Computed values

With r²SCAN+rVV10, we obtain for a GaTi2VO8(0 1 0) slab (Pc) an E_vac − E_CBM (semilocal DFT) of 6.60 eV and a semi-local DFT ionization potential (IP) of 8.61 eV.
Calculations on a Cu2CdGeSe2S2(1 0 0) slab (C2) with r²SCAN+rVV10 yield an E_vac − E_CBM (semilocal DFT) of 4.43 eV and a semi-local DFT ionization potential (IP) of 4.89 eV.
Calculations on an InSbO2F4(0 1 0) slab (P2/c) with r²SCAN+rVV10 (remark: from the mean of two faces 2.2 eV apart) yield an E_vac − E_CBM (semilocal DFT) of 6.06 eV and a semi-local DFT ionization potential (IP) of 8.25 eV.
With r²SCAN+rVV10, we obtain for a Dy3CdO2(BH4)2Br4F(0001) slab (P3) (remark: 4f levels left out) an E_vac − E_CBM (semilocal DFT) of 3.59 eV and a semi-local DFT ionization potential (IP) of 7.77 eV.
Calculations on a Li2Cr2O7(0 1 1) slab (C2/c) with r²SCAN+rVV10 (remark: about 0.5 eV less on a face of like energy) yield an E_vac − E_CBM (semilocal DFT) of 5.81 eV and a semi-local DFT ionization potential (IP) of 8.45 eV.
With r²SCAN+rVV10, we obtain for an AgZnInTe3(0 1 0) slab (Cm) an E_vac − E_CBM (semilocal DFT) of 4.38 eV and a semi-local DFT ionization potential (IP) of 4.95 eV.
With DFT (r2SCAN), we obtain for an In2O3(0 1 0) slab (Pnma) an E_vac − E_CBM (semilocal DFT) of 4.86 eV and a semi-local DFT ionization potential (IP) of 5.76 eV. Experimentally, In2O3 (Ia-3) has an electron affinity of 4.3 eV and an ionisation energy of 8.15 eV.
Calculations on a perovskite LaLuO3(1 0 0) slab with DFT (r2SCAN) yield an E_vac − E_CBM (semilocal DFT) of 0.88 eV and a semi-local DFT ionization potential (IP) of 5.62 eV.
With r²SCAN+rVV10, we obtain for a Na3Pr2YO6(0 0 1) slab (C2/c) (remark: 4f levels left out) an E_vac − E_CBM (semilocal DFT) of 0.13 eV and a semi-local DFT ionization potential (IP) of 4.58 eV.
Calculations on an AgCdGaTe3(0 1 0) slab (Cm) with r²SCAN+rVV10 yield an E_vac − E_CBM (semilocal DFT) of 4.44 eV and a semi-local DFT ionization potential (IP) of 4.83 eV.
With r²SCAN+rVV10, we obtain for a SbAs3Se6(1 0 -2) slab (P21/m) (remark: about 0.4 eV more on a face of like energy) an E_vac − E_CBM (semilocal DFT) of 4.25 eV and a semi-local DFT ionization potential (IP) of 4.88 eV.
Calculations on a ZnInAsSe(11-20) slab (R3m) with r²SCAN+rVV10 yield an E_vac − E_CBM (semilocal DFT) of 4.55 eV and a semi-local DFT ionization potential (IP) of 5.17 eV.
Calculations on a RbTaNb2O8(0 1 0) slab (Cmc21) with r²SCAN+rVV10 yield an E_vac − E_CBM (semilocal DFT) of 2.22 eV and a semi-local DFT ionization potential (IP) of 5.47 eV.
Calculations on the (100) surface of RaTe (Fm-3m) with r²SCAN+rVV10 yield an E_vac − E_CBM (semilocal DFT) of 2.39 eV and a semi-local DFT ionization potential (IP) of 4.55 eV.
With r²SCAN+rVV10, we obtain for a Si9C9F(0001) slab (P-3m1) an E_vac − E_CBM (semilocal DFT) of 6.52 eV and a semi-local DFT ionization potential (IP) of 8.16 eV.
With DFT (r2SCAN), we obtain for the (10-10) surface of wurtzite AlN (P63mc) an E_vac − E_CBM (semilocal DFT) of 1.28 eV and a semi-local DFT ionization potential (IP) of 6.17 eV. When AlN (P63mc) is measured, the electron affinity is 1.9 eV and the ionisation energy is 9.5 eV (air-exposed epitaxial film, unchanged after sputter and anneal, synchrotron ARUPS).